First-principles data

Crystal; Space group; Case; Theory; Remark; Result
MnCoRh2Al4; I4mm; -; MACE-MPA-0 (machine-learned potential); -; "transverse elastic wave velocity in the polycrystal 3.633 km s⁻¹; Debye temperature Θ_D from the average sound velocity 511.0 K"
ZrTa3Al2C2; P3m1; (11-20) surface, 7.8 Å film; MACE-MPA-0 (machine-learned potential); -; specific surface energy 2.41 J/m2
1T-VTe2; -; -; HSE06+D3(BJ); -; "density of states within about 0.4 eV of the Fermi energy 0.384 states/eV per atom; spin polarization near E_F 43.93 %; largest single-site spin moment (m_max) 1.837 μB"
Cd2Hg2SeTe3; Pmm2; point defect As_Te (site 1 of 2), 1 in 12; DFT-r2SCAN; -; "unit-cell edge length a 4.539 Å; b lattice parameter 9.099 Å; unit-cell edge length c 6.424 Å; doped-site bond distance d_avg, averaged over the 4 nearest neighbours 2.576 Å; relative change in volume per atom -1.633 %"
SrAgGa6; P4/mmm; -; PET-OMAD-S (machine-learned potential); -; incompressibility 57 GPa
Ni7GaP2; I4/mmm; -; MACE-MPA-0 (machine-learned potential); -; "G_H 72.40 GPa; E_VRH 191.9 GPa; C11 258.8 GPa; C12 127.9 GPa; C13 156.4 GPa; C33 249.3 GPa"
Sc4C2F; R-3m; neutral C vacancy, 28-atom cell; DFT-r2SCAN; -; density of states within about 0.4 eV of the Fermi energy 0.618 states/eV per atom
LaPdSi; I4_1md; -; DFT-HSE06; -; density of states within about 0.4 eV of the Fermi energy 0.488 states/eV per atom
BaZnO2; Pnma; (100)-oriented surface, 11.9 Å film; DFT-HSE06; -; EA 1.48 eV
Cd3ZnSe2Te2; Amm2; point defect Cd_Te×, 32-atom cell; HISS; -; "calculated max. energy gap near E_F 1.203 eV; calculated energy separation between the highest filled and lowest empty states 1.203 eV"
LaTiGe; P4/nmm; (100)-oriented surface, 4.1 Å film; PBEsol+SOC; -; specific surface energy 1.33 J/m2
K3Sb2; C2/c; (110)-oriented surface, 19.3 Å film; vdW-DF-cx; -; density of states within about 0.2 eV of the Fermi energy 0.503 states/eV per atom
UB2; P6/mmm; (10-11) surface, 11.0 Å film; DFT-PBEsol; -; density of states within about 0.2 eV of the Fermi energy 1.254 states/eV per atom
La2Pd4Al3Si; P-4m2; point defect Pt_Pd (site 2 of 3), 1 in 16; HSEsol; -; density of states within about 0.4 eV of the Fermi energy 0.504 states/eV per atom
KZrSe2F; P2_1/m; (010)-oriented surface, 3.8 Å film; DFT-r2SCAN; -; "mean NN distance 2.290 Å; slab thickness between the outermost nuclei 3.179 Å; shortest nearest-neighbor distance 1.955 Å"
Ni2GeSi; Pmc21; -; MACE-MPA-0 (machine-learned potential); -; "G_H 66.93 GPa; E_VRH 174.5 GPa; Voigt-Reuss-Hill Poisson ratio ν_VRH 0.303; longitudinal acoustic velocity (polycrystalline average) 5.806 km s⁻¹; transverse elastic wave velocity in the polycrystal 3.084 km s⁻¹; Debye temperature Θ_D from the average sound velocity 437.9 K"
La2CuO4; Cmce; K substituting for La, 1 in 8; MACE-MPA-0 (machine-learned potential); -; ΔE_sub 5.34 eV
hcp Ag; -; point defect Mo_Ag, 1 in 36; DFT-r2SCAN; doubtful; ΔE_sub 2.50 eV
In7GaAs4Sb4; Pm; point defect P_As (site 4 of 4), 1 in 8; DFT-HSE06; doubtful: it includes the strain energy of another functional's geometry; ΔE_sub 0.12 eV
Cd8S3Se3Te2; Pm; point defect V_S× (site 1 of 2), 32-atom cell; DFT-HSE06; -; "calculated max. energy gap near E_F 1.794 eV; calculated energy separation between the highest filled and lowest empty states 1.794 eV"
Fe15GaAl4; P4/mmm; -; optB88-vdW; doubtful: it includes the strain energy of another functional's geometry; formation energy from the elements -0.17 eV per atom
AgInSn3; C2/m; -; HISS; -; calculated energy gap 0.00 eV
SrRhGa3; I4mm; (100)-oriented surface, 13.0 Å film; WC; doubtful: the cell's symmetry or starting geometry may have kept it from a lower structure; density of states within about 0.2 eV of the Fermi energy 0.562 states/eV per atom
V2Co2Au; P4/mbm; (100) surface, 10.2 Å film; DFT-PBEsol; doubtful: the cells may be in different spin or electronic states, so their differences needn't come from the stated change; specific surface energy 2.69 J/m2
Sc3Rh7P4; C2/m; point defect V_P× (5-fold site), 28-atom cell; vdW-DF-C09; -; density of states within about 0.4 eV of the Fermi energy 0.503 states/eV per atom
CdBiS2Cl; C2/m; (010) surface, 7.9 Å film; DFT-PBEsol; -; specific surface energy 0.33 J/m2
Mn3Fe2Pd2Ni3; P4mm; -; DFT-PBEsol; -; "density of states within about 0.4 eV of the Fermi energy 0.878 states/eV per atom; spin polarization near E_F -29.28 %; largest single-site spin moment (m_max) 3.510 μB"
MgLa2O4; Cmce; (110)-oriented surface, 12.5 Å film; PET-OMat-S (machine-learned potential); -; specific surface energy 1.10 J/m2
Ga3AlSeTe5; Cm; Sb substituting for Se, 1 in 5; DFT-HSE06; -; "calculated max. energy gap near E_F 1.044 eV; calculated energy separation between the highest filled and lowest empty states 1.044 eV; cell spin magnetic moment 1 μB; largest single-site spin moment (m_max) 0.521 μB"
WRh3; I4/mmm; (100) surface, 3.8 Å film; DFT-r2SCAN; -; specific surface energy 2.69 J/m2
MgZr3Pt2PdIn2; Amm2; -; r²SCAN+SOC; doubtful: it includes the strain energy of another functional's geometry; formation energy from the elements -0.83 eV per atom
Cs3K2AuAs2; R-3m; (11-20)-oriented surface, 6.0 Å film; N12; doubtful: it includes the strain energy of another functional's geometry; specific surface energy 0.14 J/m2